First-principles data

Task: estimate the r2SCAN on r2SCAN+rVV10 geometries result for a Pca2_1 ZrO2 (101) slab in vacuum (4 cation layers) (polar axis along c, clean surfaces) (remark: not checked against measurements; includes the effect of the field from its faces' net charge).
Answer: excess energy per surface area (mean of both faces, relative to the crystal) 1.741 J/m² and energy relative to the bulk monoclinic (P21/c) phase 1057.5 meV per cation

Task: estimate the RPBE result for Cu self-diffusion along the Σ13 (320)[001] symmetric tilt grain boundary in fcc Cu (remark: the same calculation in r2SCAN missed its lab check; may depend on the cell's width).
Answer: migration barrier of the Cu vacancy (along [2-30]) 0.49 eV and migration barrier of the Cu self-interstitial (along [2-30]) 1.08 eV

Task: estimate the optB88-vdW//rev-vdW-DF2 result for cleavage of bromine from surface-bound Al(CH3)2Br, with Al(CH3)2 and Br both staying adsorbed, on Al3Ti(110) terminated by aluminum (remark: this method puts whole depositions too far uphill; an adsorbate has partly split).
Answer: reaction energy (each species adsorbed separately) -0.05 eV

Q: What does DFT-HSE06 give for Hf on W's site in free-standing monolayer 2H-WS2 (remark: a lower bound, as the guest's own compounds aren't counted; not checked against measurements)?
A: The formation energy when neutral (W-rich, with Hf from hcp Hf) is -0.29 eV and the formation energy when neutral (S-rich, with Hf from hcp Hf) is -3.03 eV.

Q: What does DFT-r2SCAN give for an In atom (bonded to 6 O at 2.07 to 2.52 Å) in amorphous In-Ga-Zn oxide (In:Ga:Zn = 1:2:1) (defect-free, quenched sample 2) (remark: such values missed their lab check, which had only other elements; a learned potential made the glass)?
A: The quadrupole coupling C_Q of ¹¹⁵In is -210 MHz and the field-gradient asymmetry η is 0.61.

Q: What does r2SCAN-D4/SMD//B3LYP-D4 give for Si–Sn bond oxidation in Si(OH)3-SnH3 (SiGeSn cluster model) by aqueous H2O2 (multistep oxidation in 1 M etchant with 3 extra explicit solvent waters) (remark: this method missed its lab check)?
A: The Gibbs energy of the reactant complex relative to the separated reactants (25 °C) is 18.1 kJ/mol, the Gibbs energy of the first intermediate relative to the separated reactants (adduct, 25 °C) is 53.0 kJ/mol, the Gibbs energy of the second transition state relative to the separated reactants (Si-Sn breaks and H transfer, 25 °C) is 54.2 kJ/mol, the Gibbs energy of the second intermediate relative to the separated reactants (with the bond broken and a new group on the center, 25 °C) is 20.8 kJ/mol, the Gibbs energy of the third transition state relative to the separated reactants (Sn-O forms, O-O breaks and H transfer, 25 °C) is 27.3 kJ/mol and the Gibbs energy of the product complex relative to the separated reactants (25 °C) is -456.5 kJ/mol.

Task: estimate the r2SCAN+rVV10//rev-vdW-DF2 result for the step in which adsorbed NH3 and adsorbed Cl react to give adsorbed NH2 and adsorbed HCl on Mo(111) (remark: the same calculation in rev-vdW-DF2 missed its lab check; freeing the products takes more than this barrier; a reactant or product has no intact minimum).
Answer: activation barrier from the separately adsorbed reactants 1.91 eV

Task: estimate the DFT-PBEsol result for antisite mixing between the sublattices of Os2Al3 (I4/mmm) (long-range order parameter 0.00, where 1 is ordered and 0 random, begun with parallel moments) (remark: the lattice partly rebuilt itself on relaxing; a cell changed shape, which a film might not allow).
Answer: rough share of the projected density of states at the Fermi level (on Al) 6 % and rough share of the projected density of states at the Fermi level (on Os) 94 %

Task: estimate the DFT-r2SCAN result for silicon nitride (P63/m) (structure type β-Si3N4, shear loading on (0001) parallel to [-12-10], other σ_ij = 0).
Answer: lowest phonon frequency (of the zone-centre optical modes, negative if imaginary, at 28% shear strain) 5.16 THz

Q: What does r2SCAN on HSE06 geometries give for a C interstitial (C_i) in 3C-silicon carbide (3C polytype, charge +1, spin 1/2, about D2 symmetry, nucleus: Si with 4 C at 1.87 to 1.89 Å, 7.35 Å from the atom with the most spin, mean of 4 alike)?
A: The net spin on the atom (in its Voronoi cell) is 0.002 electrons.

Q: What does DFT-PBEsol give for CrB-type CaSi (Cmcm) (r2SCAN structure, axes c < a < b)?
A: The ballistic conductance per area (across the (001) plane) is 0.356 ×10¹⁵ S/m², the ballistic conductance per area (across the (100) plane) is 0.268 ×10¹⁵ S/m², the ballistic conductance per area (across the (010) plane) is 0.192 ×10¹⁵ S/m², the ballistic conductance per area (across the (110) plane) is 0.270 ×10¹⁵ S/m², the ballistic conductance per area (across the (101) plane) is 0.329 ×10¹⁵ S/m² and the ballistic conductance per area (across the (011) plane) is 0.341 ×10¹⁵ S/m².

Task: estimate the RPBE ΔSCF on r2SCAN+rVV10 geometries result for a surface Rh atom (bonded to 9 Rh, and to Hf of the adsorbate; level with the adsorbate-free surface's top heavy atom) beside the adsorbed product of the step HfCl4 → HfCl3* + Cl* on clean Rh(111) surface (adsorption density 1.01 nm⁻²) (remark: its lab check passed, but had no case like this; the product may have lower forms).
Answer: core-level Rh 3d5/2 binding energy (from the Fermi level, calibrated to one measured line) 307.04 eV and core-level Rh 3d5/2 binding-energy shift (relative to the substrate's own line) -0.18 eV

Q: What does HISS give for a substitutional Co atom (Co_Ge) in germanium (total magnetization (μB): 1 for q = 0, 2 for q = -1) (remark: may be a broken-symmetry spin state; depends on the cell's size; such barriers missed their lab check, and real ones can be far lower)?
A: The Marcus capture barrier (hole capture at charge -1) is 0.09 eV.

Q: What does scalar-relativistic r2SCAN give for the ruthenium–indium neutral-atom pair in isolation (lowest electronic state found, interaction energy divided by the bare nuclear Coulomb repulsion) (remark: not checked against measurements)?
A: The screening function (1.4 Å apart) is 0.00192, the screening function (1.5 Å apart) is 0.00133, the screening function (1.6 Å apart) is 0.000906, the screening function (1.8 Å apart) is 0.000346, the screening function (2 Å apart) is 5.57e-05 and the screening function (2.2 Å apart) is -8.21e-05.

Task: estimate the HSE06 ΔSCF on r2SCAN geometries result for Mg at the Ti position (Mg_Ti) in anatase titania (charge -2, atom: Ti with 6 O at 1.87 to 2.04 Å, 3.0 Å from the defect) (remark: such values missed their lab check, which had only other elements).
Answer: core-level Ti 2p binding-energy shift (relative to the perfect crystal) -0.33 eV

Task: estimate the ωB97M-V//ωB97X-D3(BJ) result for the gas-phase dissociative ionization e⁻ + Re(NMe2) → Re + NMe2⁺ + 2 e⁻ (remark: not checked against measurements; a ground state's spin is unsure; the ion is taken intact, though it has a lower isomer).
Answer: thermochemical threshold energy at 0 K 10.99 eV